Task: estimate the Meep, on r2SCAN+U with the gap of HSE06 result for Cu2Pd3O8 (C2/m).
Answer: wire-grid polarizer extinction ratio at 248 nm 41.0 dB and wire-grid transmission for the passed polarisation at 248 nm 41 %

Q: What does G0W0 with spin-orbit coupling give for K2CaBi2 (P4/mbm)?
A: The calculated band gap is 0.40 eV.

Task: estimate the r2SCAN result for TaZr3O3NS4 (P2_1).
Answer: mass density 5.84 g/cm³, formation energy ΔE_cp relative to the most competing phases 41 meV atom⁻¹ and crystal binding energy relative to isolated atoms 6.55 eV atom⁻¹

Q: What does HSE06 give for AcBiO4 (Cmcm)?
A: The calculated minimum vertical gap between the valence and conduction bands is 1.38 eV and the mass density is 8.67 g/cm³.